Computed values

## As$_{3}$B$_{2}$In (space group P6$_{3}$mc, no. 186)
DFT (LDA) results
electronic DOS in a window of about ±0.4 eV centered on the Fermi energy: 0.285 states/eV per atom